Simulation summary

Crystal & Symmetry & Case & Functional & Density of states within about 0.4 eV of the Fermi energy [states/eV per atom] \\
\hline
MoCrB8 & P-1 & - & r2SCAN & 0.104 \\
AuCuSn2 & P3m1 & Cu-site Ag (Ag_Cu) (site 3 of 3), 1 out of 9 & PBEsol & 0.328 \\